First-principles data

crystal & symmetry & method & remark & formation energy [eV per atom] & experimental value \\
\hline
Cs$_{2}$GaH$_{4}$F & P4/mmm & DFT-PBEsol & - & -0.68 & - \\
Nb$_{5}$Mn$_{3}$ & P4/mmm & DFT (r2SCAN) & doubtful: it includes the strain energy of another functional's geometry & 0.05 & - \\
Sc2Rh4CdAl & P4/mmm & DFT (r2SCAN) & - & -0.93 & - \\
CaZnGe & P63/mmc & DFT (r2SCAN) & - & -0.62 & - \\
ZrTiN$_{2}$ & C2 & DFT-PBEsol & - & -1.87 & - \\
BaSrPb$_{4}$ & P2/m & DFT (LDA) & doubtful: it includes the strain energy of another functional's geometry & -0.51 & - \\
TiRhCo$_{2}$ & P4/mmm & hybrid DFT (HSE06) & doubtful: it includes the strain energy of another functional's geometry & -0.11 & - \\
Ti4MoCN2 & P-6m2 & DFT-PBEsol & - & -1.14 & - \\
IrRh$_{7}$ & Fm-3m & BLYP & - & -0.01 & - \\
HfNbSeTe3 & Pm & rVV10 & - & -0.65 & - \\
Sr2NiCu & P63/mmc & DFT-PBEsol & - & -0.05 & - \\
TaPt3 & I4/mmm & vdW-DF-cx & doubtful: it includes the strain energy of another functional's geometry & -0.69 & - \\
TaNi3Si2 & C2/m & DFT (r2SCAN) & - & -0.51 & - \\
C$_{12}$H$_{24}$N$_{2}$Te$_{2}$ & P-1 & r²SCAN+D3(BJ) & - & -0.12 & - \\
C$_{6}$H$_{6}$AlIO$_{2}$ & P-1 & MS1 & doubtful: it includes the strain energy of another functional's geometry & -0.43 & - \\
normal spinel Mg$_{2}$SnO$_{4}$ & - & DFT-PBEsol & - & -2.35 & - \\
AlAsO$_{4}$ & P1 & WC & doubtful: it includes the strain energy of another functional's geometry & -1.60 & AlAsO4 (P3121): formation enthalpy = -1431.1 kJ/mol (298.15 K) \\
SnSSe & Ima2 & optB88-vdW & - & -0.31 & - \\
WN2 & R-3m & RPA@r²SCAN & - & 0.44 & - \\
CaB$_{2}$S$_{4}$ & I4/m & hybrid DFT (HSE06) & - & -0.95 & - \\
SrPbCuO2F2 & Cmcm & DFT-PBEsol & - & -2.05 & - \\
SrNi$_{2}$Ga$_{2}$ & Fddd & hybrid DFT (HSE06) & - & -0.41 & - \\
CsVCl$_{6}$ & R-3m & LDA+SOC & - & -1.48 & - \\
TiW3C2N2 & P3m1 & PET-OMat-S (machine-learned potential) & - & -0.40 & - \\
Ti$_{2}$RuRh$_{5}$ & I4/mmm & PET-OMAD-S (machine-learned potential) & - & -0.57 & - \\
Mg4PdCu3 & P4/mmm & DFT (r2SCAN) & - & -0.23 & - \\
Rb$_{2}$CsRuF$_{6}$ & Fm-3m & DFT (r2SCAN) & - & -2.53 & - \\
Cd$_{2}$ZnSSe$_{2}$ & Cmc2$_{1}$ & DFT (r2SCAN) & - & -0.80 & - \\
Rh4Co5 & I4/mmm & DFT-PBEsol & - & 0.07 & - \\
Mg4Pt3Al & P4/mmm & DFT-PBEsol & - & -0.64 & - \\
NiAs-type VS & - & DFT (r2SCAN) & - & -1.03 & formation enthalpy = -188 kJ/mol (B8, 298 K) \\
Zr$_{2}$CoPtCu$_{2}$Al$_{2}$ & P-4m2 & DFT-PBEsol & - & -0.58 & - \\